Calculated properties

rutile germanium(IV) oxide (space group P4₂/mnm), pair made of a vacant germanium site and germanium-site antimony (VGe–SbGe) by hybrid DFT (HSE06) (remark: the host may rearrange around Sb_Ge–v_Ge(+3); a lower state of Sb_Ge–v_Ge(+3) may be missing) → total magnetisation (charge state +3) 2 Bohr magnetons
orthorhombic Nb₂C (niobium hemicarbide) (space group Pnma), (1 0 0) slab, Nb termination above C by DFT (r2SCAN) → mean of the two principal surface stresses (tension positive) 2.4 N/m
La2Zr2O7 (space group Fd-3m), La on Zr's site by r2SCAN with HSE06 band edges → E_ZPL (electron capture, initial charge 0) 4.58 eV, relaxation energy E_rel (electron capture, initial charge 0) 1.24 eV, average phonon energy ⟨ħω⟩ for electron trapping at a defect of charge 0 54 meV, lower bound to the Huang-Rhys S factor for electron capture at a centre in charge state 0 23.0, classical barrier for nonradiative electron capture in the 0 charge state 2.25 eV, luminescence band maximum for radiative capture of an electron by the defect with charge 0 3.34 eV
TiNb2O7 (space group Cm), (010) surface, ending in TiNb2O7 over TiNb2O7, from the bulk band edges by DFT (r2SCAN) → electron affinity (EA) 5.06 eV
luzonite-type In₀.₂₅Ga₀.₇₅P(1 1 0) surface, InGaP₂ termination above P, from the bulk band edges by DFT (r2SCAN) → IP 5.35 eV
B2 MnZn (space group Pm-3m), (111) surface, ending in half a plane of Mn over Zn by DFT (r2SCAN) → mean of the two principal surface stresses (tension positive) 1.1 N/m
Zr2Fe3Si (space group P63/mmc), (10-12) surface, ending in Zr over 2 Fe, Zr and Fe by DFT (r2SCAN) → local magnetic moment of the topmost Zr atoms 0.53 Bohr magnetons, local magnetic moment of the topmost Fe atoms 2.70 Bohr magnetons
monoclinic Ba₂NdBiO₆(1 0 0) surface (space group C2/m), 2 O termination above NdBi, from the bulk band edges by DFT (r2SCAN) (remark: 4f levels left out) → electron affinity (EA) 2.89 eV
r-boron monosulfide, vacant boron site (VB) by hybrid DFT (HSE06) (remark: further charges may be stable) → E(0/-1) - E_VBM 0.21 eV, E_CBM - E(0/-1) 2.75 eV, E(-1/-2) - E_VBM 2.76 eV, E_CBM - E(-1/-2) 0.19 eV
monoclinic Sr₂Pt₂In(1 1 -1) surface (space group C2/c), In termination above Sr by DFT (r2SCAN) → electron work function 2.95 eV
Pd5As (space group C2/m), (11-1) surface, ending in 2 Pd over Pd by DFT (r2SCAN) → electron work function 4.72 eV
Ca2Rh4ZnGa3 (space group P-4m2), (001) surface, ending in half a plane of Ca over Ga and, on the other side, ending in half a plane of Ca over Rh by DFT (r2SCAN) → surface energy averaged over both terminations 1.41 J/m^2, mean surface stress (fxx + fyy)/2 (tension positive) 0.2 N/m
monoclinic LuCu₂O₄(1 1 1) surface (space group C2/c), O termination above Cu, from the bulk band edges by hybrid DFT (HSE06) → IP 6.93 eV
β-Sn (space group I41/amd) by DFT (r2SCAN) → shortest Sn–Sn distance 3.05 Å
rhombohedral Cu₄Zr₇S₁₆ (space group R3m), sulfur-site fluorine (FS), 9b site (0.17, 0.83, 0.26), under growth conditions most favorable to the defect by r2SCAN with HSE06 band edges → defect formation energy at the valence band maximum (q = +1) -0.48 eV, defect formation energy at the valence band maximum (q = 0) 0.60 eV
rhombohedral PbSnTe₂(0001) surface (space group R-3m), a half layer of Pb termination above Te by r2SCAN+rVV10 → surface relaxation Δz of the outer Pb atoms (relative to the slab center, outward positive) -0.40 Å